Computed values

Within r2SCAN+rVV10, a shorted capacitor of polar (Pca21) Hf0.5Zr0.5O2 (111) between Ru(0001) electrodes (6 cation planes thick, ordered alloy, hcp Ru strained to fit the film, abrupt single-domain model, polarization counted from cubic fluorite, with Y in place of all the outermost cations and 1/2 O removed for each outermost cation at its top interface, polarized away from the top interface, at the interface that the polarization points toward) (remark: not checked against measurements) is found to have an interplanar distance from the film's interfacial cation layer to the nearest electrode plane of 2.83 Å, a corrugation of the electrode plane nearest the film of 0.16 Å, a Bader charge summed over the near half of the electrode, per interface area of -0.59 e/nm², an average net Bader charge of the outermost O in the film of -1.27 e and a max. height of film O above the film's terminating cation layer of 0.82 Å.

a shorted capacitor of wurtzite Al0.67Sc0.33N (0001) between Al(111) electrodes (10 cation planes thick, ordered alloy with zigzag chains of the rarer cation, fcc Al strained to fit the film, abrupt single-domain model, at the interface that the polarization points toward) was studied in r2SCAN+rVV10 (remark: not checked against measurements; an electrode reconstructed), where its interplanar distance from the film's interfacial cation layer to the nearest electrode plane equals 2.69 Å, its corrugation of the electrode plane nearest the film equals 0.08 Å, its Bader charge summed over the near half of the electrode, per interface area equals -2.95 e/nm², its average net Bader charge of the outermost N in the film equals -2.24 e and its max. height of film N above the film's terminating cation layer equals -0.52 Å.

Within r2SCAN+rVV10, a shorted capacitor of wurtzite AlN (0001) between SrO-ended SrNbO3(001) electrodes (8 cation planes thick, cubic perovskite SrNbO3 strained to fit the film, abrupt single-domain model, at the interface that the polarization points away from) (remark: not checked against measurements; the electrode is strained by up to 5.7%; an electrode reconstructed) is found to have an interplanar distance from the film's interfacial cation layer to the nearest electrode plane of 3.07 Å, a corrugation of the electrode plane nearest the film of 1.05 Å, a Bader charge summed over the near half of the electrode, per interface area of 4.75 e/nm², an average net Bader charge of the outermost N in the film of -2.31 e and a max. height of film N above the film's terminating cation layer of 0.65 Å.

an MFM capacitor at V = 0 (film: Pca21 Hf<sub>0.5</sub>Zr<sub>0.5</sub>O<sub>2</sub> (001), both electrodes: Al (110)) (8 cation planes thick, ordered alloy, fcc Al strained to fit the film, abrupt single-domain model, polarization counted from cubic fluorite, at the interface that the polarization points away from) was studied in r2SCAN+rVV10 (remark: not checked against measurements; the electrode is strained by up to 6.9%; an electrode reconstructed), where its interplanar distance from the film's interfacial cation layer to the nearest electrode plane equals 2.46 Å, its corrugation of the electrode plane nearest the film equals 0.77 Å, its Bader charge summed over the near half of the electrode, per interface area equals 5.93 e/nm², its average net Bader charge of the outermost O in the film equals -1.59 e and its max. height of film O above the film's terminating cation layer equals 1.42 Å.

a zero-bias junction of w-AlN(0001) with N-terminated HfN(111) on both sides (8 cation planes thick, rock-salt HfN strained to fit the film, abrupt single-domain model, at the interface that the polarization points toward) was studied in r2SCAN+rVV10 (remark: not checked against measurements), where its interplanar distance from the film's interfacial cation layer to the nearest electrode plane equals 1.87 Å, its corrugation of the electrode plane nearest the film equals 0.00 Å, its Bader charge summed over the near half of the electrode, per interface area equals -7.23 e/nm², its average net Bader charge of the outermost N in the film equals -2.39 e and its max. height of film N above the film's terminating cation layer equals -0.61 Å.

Within r2SCAN+rVV10, a shorted capacitor of polar (Pca21) HfO2 (001) between Mo(110) electrodes (4 cation planes thick, bcc Mo strained to fit the film, abrupt single-domain model, polarization counted from cubic fluorite, at the interface that the polarization points away from) (remark: not checked against measurements) is found to have an interplanar distance from the film's interfacial cation layer to the nearest electrode plane of 2.80 Å, a corrugation of the electrode plane nearest the film of 0.27 Å, a Bader charge summed over the near half of the electrode, per interface area of 3.22 e/nm², an average net Bader charge of the outermost O in the film of -1.24 e and a max. height of film O above the film's terminating cation layer of 1.50 Å.

ferroelectric t-PbTiO<sub>3</sub>(001) (P4mm) between (001)-oriented rhodium plates with no voltage across them (17 cation planes thick, ending in TiO2, fcc Rh strained to fit the film, abrupt single-domain model, at the interface that the polarization points away from) was studied in r2SCAN+rVV10 (remark: not checked against measurements), where its interplanar distance from the film's interfacial cation layer to the nearest electrode plane equals 2.28 Å, its corrugation of the electrode plane nearest the film equals 0.00 Å, its Bader charge summed over the near half of the electrode, per interface area equals 1.79 e/nm², its average net Bader charge of the outermost O in the film equals -1.12 e and its max. height of film O above the film's terminating cation layer equals 0.25 Å.

a ferroelectric o-phase (Pca21) Hf<sub>0.5</sub>Zr<sub>0.5</sub>O<sub>2</sub> (001) layer between two grounded Ti-terminated TiN (111) contacts (8 cation planes thick, ordered alloy, rock-salt TiN strained to fit the film, abrupt single-domain model, polarization counted from cubic fluorite, at the interface that the polarization points away from) was studied in r2SCAN+rVV10 (remark: not checked against measurements; the film became distorted at an interface), where its interplanar distance from the film's interfacial cation layer to the nearest electrode plane equals 2.76 Å, its corrugation of the electrode plane nearest the film equals 0.17 Å, its Bader charge summed over the near half of the electrode, per interface area equals 6.10 e/nm², its average net Bader charge of the outermost O in the film equals -1.40 e and its max. height of film O above the film's terminating cation layer equals 1.67 Å.

Within r2SCAN+rVV10, a w-AlN(0001) capacitor (Rh(001) electrodes, shorted, V = 0) (8 cation planes thick, fcc Rh strained to fit the film, abrupt single-domain model, at the interface that the polarization points away from) (remark: not checked against measurements) is found to have an interplanar distance from the film's interfacial cation layer to the nearest electrode plane of 2.55 Å, a corrugation of the electrode plane nearest the film of 0.03 Å, a Bader charge summed over the near half of the electrode, per interface area of 2.14 e/nm², an average net Bader charge of the outermost N in the film of -2.02 e and a max. height of film N above the film's terminating cation layer of 0.64 Å.

a zero-bias junction of w-Al<sub>0.75</sub>Y<sub>0.25</sub>N(0001) with N-terminated NbN(111) on both sides (single-domain film 8 cation planes thick, atomically sharp contacts, less abundant cation ordered in zigzag chains, rock-salt NbN strained to match the film, interface at the tail of the polarization vector) was studied in r2SCAN+rVV10 (remark: not checked against measurements; the electrode is strained by up to 7.4%; an electrode reconstructed; the film reconstructed here), where its interplanar distance from the film's interfacial cation layer to the nearest electrode plane equals 2.95 Å, its corrugation of the electrode plane nearest the film equals 0.29 Å, its Bader charge summed over the near half of the electrode, per interface area equals 1.76 e/nm², its average net Bader charge of the outermost N in the film equals -2.07 e and its max. height of film N above the film's terminating cation layer equals 0.50 Å.

Within r2SCAN+rVV10, a short-circuited VN(111)/ZrO<sub>2</sub>(111)/VN(111) capacitor with a ferroelectric Pca2_1 film and N-terminated electrodes (6 cation planes thick, rock-salt VN strained to fit the film, abrupt single-domain model, polarization counted from cubic fluorite, at the interface that the polarization points away from) (remark: not checked against measurements; the electrode is strained by up to 6.5%; an electrode reconstructed) is found to have an interplanar distance from the film's interfacial cation layer to the nearest electrode plane of 3.63 Å, a corrugation of the electrode plane nearest the film of 0.67 Å, a Bader charge summed over the near half of the electrode, per interface area of 1.03 e/nm², an average net Bader charge of the outermost O in the film of -1.29 e and a max. height of film O above the film's terminating cation layer of 1.20 Å.

Within r2SCAN+rVV10, a SrRuO<sub>3</sub>/t-BaTiO<sub>3</sub> (P4mm)/SrRuO<sub>3</sub> (001) junction with SrO-terminated electrodes at zero bias (short circuit) (17 cation planes thick, ending in TiO2, at -3% biaxial strain, cubic perovskite SrRuO3 strained to fit the film, abrupt single-domain model, at the interface that the polarization points toward) (remark: not checked against measurements) is found to have an interplanar distance from the film's interfacial cation layer to the nearest electrode plane of 1.90 Å, a corrugation of the electrode plane nearest the film of 0.16 Å, a Bader charge summed over the near half of the electrode, per interface area of 0.47 e/nm², an average net Bader charge of the outermost O in the film of -1.30 e and a max. height of film O above the film's terminating cation layer of -0.16 Å.

Within r2SCAN+rVV10, ferroelectric t-PbZr<sub>0.5</sub>Ti<sub>0.5</sub>O<sub>3</sub>(001) (P4mm) between (001)-oriented aluminum plates with no voltage across them (17 cation planes thick, ending in (Zr,Ti)O2, ordered alloy, fcc Al strained to fit the film, abrupt single-domain model, at the interface that the polarization points away from) (remark: not checked against measurements) is found to have an interplanar distance from the film's interfacial cation layer to the nearest electrode plane of 2.32 Å, a corrugation of the electrode plane nearest the film of 0.00 Å, a Bader charge summed over the near half of the electrode, per interface area of 6.44 e/nm², an average net Bader charge of the outermost O in the film of -1.47 e and a max. height of film O above the film's terminating cation layer of 0.47 Å.

ferroelectric t-PbTiO<sub>3</sub>(001) (P4mm) between (001)-oriented platinum plates with no voltage across them (13 cation planes thick, ending in PbO, fcc Pt strained to fit the film, abrupt single-domain model, at the interface that the polarization points toward) was studied in r2SCAN+rVV10 (remark: not checked against measurements), where its interplanar distance from the film's interfacial cation layer to the nearest electrode plane equals 2.68 Å, its corrugation of the electrode plane nearest the film equals 0.05 Å, its Bader charge summed over the near half of the electrode, per interface area equals -2.08 e/nm², its average net Bader charge of the outermost O in the film equals -1.16 e and its max. height of film O above the film's terminating cation layer equals -0.46 Å.

Within r2SCAN+rVV10, a shorted capacitor of wurtzite Al0.67Sc0.33N (0001) between N-ended TaN(111) electrodes (8 cation planes thick, ordered alloy with zigzag chains of the rarer cation, rock-salt TaN strained to fit the film, abrupt single-domain model, at the interface that the polarization points away from) (remark: not checked against measurements; the electrode is strained by up to 5.4%; an electrode reconstructed) is found to have an interplanar distance from the film's interfacial cation layer to the nearest electrode plane of 2.79 Å, a corrugation of the electrode plane nearest the film of 0.28 Å, a Bader charge summed over the near half of the electrode, per interface area of 1.47 e/nm², an average net Bader charge of the outermost N in the film of -2.01 e and a max. height of film N above the film's terminating cation layer of 0.67 Å.

Within r2SCAN+rVV10, the short-circuited Ru/wz-AlN/Ru heterostructure with all layers (0001)-oriented (12 cation planes thick, hcp Ru strained to fit the film, abrupt single-domain model, at the interface that the polarization points toward) (remark: not checked against measurements) is found to have an interplanar distance from the film's interfacial cation layer to the nearest electrode plane of 2.49 Å, a corrugation of the electrode plane nearest the film of 0.04 Å, a Bader charge summed over the near half of the electrode, per interface area of -5.53 e/nm², an average net Bader charge of the outermost N in the film of -2.38 e and a max. height of film N above the film's terminating cation layer of -0.62 Å.